* Ba2InO in Cmcm: r2SCAN+rVV10 interband ε2 (3 eV) 4.6, interband ε2 (5 eV) 5.6
* Mg2Cu2Zn in #15: DFT (r2SCAN) elastic constant (C46) -3.0 GPa